DFT results

- AgHgLiSe$_{4}$Si [Pc, No. 7]: PBEsol average distance d$_{avg}$ from Li to the 4 nearest atoms 2.516 Å, average distance d$_{avg}$ from Ag to the 4 nearest atoms 2.604 Å
- Ge$_{6}$MoV$_{2}$ [C222, No. 21], (0 0 1)-oriented surface, 13.2 Å thick film: HSE06 calculated electronic band gap 0.00 eV